Simulation summary

chalcopyrite CuGaSe2 (I-42d, #122), ε_biax = +1.6% in the (110) plane, all other strains zero by HSE => computed bandgap 1.3 eV; vs experiment: unstrained CuGaSe2 (I-42d): band gap = 1.6 eV
BaSrLaFeO6 (F-43m, #216) by WC (remark: not the ground state) => computed bandgap 0.5 eV
Mg3CdHf4Co6 (Pm) by r²SCAN => computed bandgap 0.0 eV
Ag2CuAl4 (R3m, #160) by LDA => computed bandgap 0.0 eV
CoPd2PtTe6 (R-3, #148) by AM05 => computed bandgap 0.0 eV
ScB6As7 (R3, #146) by GW (G₀W₀@HSE06) => computed bandgap 1.9 eV
MgZrZn (P4/nmm, #129) by TM => computed bandgap 0.0 eV
Ir2AgPt3Ni2Al8 (Amm2, #38) by r²SCAN+rVV10 => computed bandgap 0.0 eV
LiZn2GaO4 (I-42m, #121) by LDA+U => computed bandgap 2.2 eV
Ba3Cd4Ge2 (C2/m, #12), in the unit cell of Ba3Zn4Ge2 by MVS => computed bandgap 0.0 eV
CaAg2SnSe4 (I-42m, #121) by HSEsol => computed bandgap 1.4 eV
MoPt2 (P6/mmm, #191) by HSE => computed bandgap 0.0 eV
TaRh (P2_1/m, #11) by PBEsol+DMFT => computed bandgap 0.0 eV; vs experiment: TaRh (phase not stated): band gap = 0 eV (a metal, no gap)
C16H20S2 (P-1, #2) by r²SCAN+rVV10 => computed bandgap 2.7 eV
InGaSSe, 2D sheet, in-plane εxx = εyy = +1.5% by HSE06@PBE => computed bandgap 2.4 eV
In5GaN3As3 (P3m1, #156), external pressure of 20 GPa by r²SCAN => computed bandgap 0.0 eV
cubic double perovskite Ba2MgWO6 by WC => computed bandgap 2.9 eV
ZnSe (P63mc), -2.4% uniaxial strain along [11-20] by HSE => computed bandgap 2.4 eV; vs experiment: unstrained ZnSe (F-43m): band gap = 2.7 eV (bulk)
In5AlP3Sb3 (P3m1, #156) by HSE => computed bandgap 0.0 eV
HfTaNb2S8 (C2/m), +3% biaxial strain in the (100) plane, other dimensions held by rVV10 => computed bandgap 0.0 eV
C10H8Br2Cl2As2Pt (P-1) by r²SCAN+D3(BJ) => computed bandgap 1.1 eV
KRbSe2O8F2 (P1), -3% biaxial strain in the (010) plane by HSE => computed bandgap 5.7 eV
Ba2IrPtO6 (P-3m1) by r²SCAN => computed bandgap 0.0 eV
ordered Mg0.5Zn0.5Te (Pmn2_1, #31), +2% axial strain in the [100] direction by DD-RSH-CAM => computed bandgap 2.8 eV